DFT results

[DFT (r2SCAN)] SrAgSi (space group P6₃/mmc), neutral C in an interstitial position (Cᵢ), 24-atom supercell, referenced to the pure elements: defect formation energy = 2.2 eV
[DFT (r2SCAN)] Ag₄Cu₃ (space group R3m), neutral Ag self-interstitial (Agᵢ), in the silver-rich limit, using a cell of 28 atoms: defect formation energy = 1.8 eV
[hybrid DFT (HSE06)] K₂PbCr₂O₈ (space group R-3m), neutral O vacancy (V_O) (site 1 of 2), 26-atom supercell, referenced to the pure elements (remark: doubtful: it includes the strain energy of another functional's geometry): defect formation energy = 3.2 eV
[PET-OMAD-S (machine-learned potential)] Hf₂Nb₂CN₃ (space group P4/mmm), neutral N vacancy (V_N) (next to 4 Hf and 2 Nb), 32-atom supercell, referenced to the pure elements: defect formation energy = 2.9 eV
[hybrid DFT (HSE06)] Sn₃Ge₁₃ (space group Cm), neutral Ge vacancy (V_Ge) (site 7 of 13), in the tin-rich limit, using a cell of 48 atoms (remark: doubtful: it includes the strain energy of another functional's geometry): defect formation energy = 2.6 eV
[DFT (PBEsol)] In₂Al₄PSb₅ (space group P1), neutral Sb vacancy (V_Sb) (site 1 of 5), 24-atom supercell, referenced to the pure elements: defect formation energy = 2.9 eV
[DFT (r2SCAN)] RbBrCl₂ (space group R-3m), neutral Br-on-Cl antisite defect (Br_Cl), 48-atom supercell, referenced to the pure elements: defect formation energy = 0.2 eV
[GAM] CuAl₅ (space group P-6m2), neutral Cu-on-Al antisite defect (Cu_Al) (site 2 of 3), in the copper-rich limit, using a cell of 24 atoms: defect formation energy = -0.1 eV
[DFT (PBEsol)] TaNbCu₂Al₂ (space group Amm2), neutral Nb-on-Al antisite defect (Nb_Al) (next to 2 Al, 4 Cu, 3 Nb and 3 Ta), 36-atom supercell, referenced to the pure elements: defect formation energy = 1.6 eV
[hybrid DFT (HSE06)] Zr₃NbC₄ (space group Cmmm), neutral Zr vacancy (V_Zr) (site 1 of 2), 32-atom supercell, referenced to the pure elements (remark: doubtful: it includes the strain energy of another functional's geometry): defect formation energy = 8.3 eV
[hybrid DFT (HSE06)] TaW₃SSe₇ (space group P3m1), neutral Ta-on-W antisite defect (Ta_W) (site 1 of 3), 36-atom supercell, referenced to the pure elements (remark: doubtful: it includes the strain energy of another functional's geometry): defect formation energy = -0.8 eV
[WC] Mg3Al2Se6 (space group R3), neutral Al-on-Mg antisite, 33-atom cell, from the pure elements (remark: doubtful: it includes the strain energy of another functional's geometry): defect formation energy = 2.2 eV
[r2SCAN+rVV10] ZnIn₂ (space group Fm-3m), neutral O in an interstitial position (Oᵢ), in the zinc-rich limit, using a cell of 24 atoms: defect formation energy = -1.6 eV
[DFT (r2SCAN)] RuSeTe (space group P2₁3), neutral Te vacancy (V_Te), 24-atom supercell, referenced to the pure elements: defect formation energy = 3.8 eV
[DFT (r2SCAN)] CaYPt₂ (space group P4/mmm), neutral Ca vacancy (V_Ca), 32-atom supercell, referenced to the pure elements: defect formation energy = 2.7 eV
[r2SCAN+rVV10] YSc₂Al (space group P4/mmm), neutral Al-on-Sc antisite defect (Al_Sc), 32-atom supercell, referenced to the pure elements: defect formation energy = -0.5 eV